First-principles data

1. As1 B6 N5 (P-6m2), in the B6N5P lattice: r²SCAN+D3(BJ) mean distance to the nearest neighbour 1.527 Å, mean distance from the As site to its 3 nearest neighbours 1.527 Å